{"compound": "Al2Re3Mn", "space_group": "Amm2, orthorhombic", "method": "LDA", "remark": "doubtful: it includes the strain energy of another functional's geometry", "energy relative to the composition-weighted average of Mn2Al and Re2Al in their I4/mmm forms [meV/atom]": 32.29}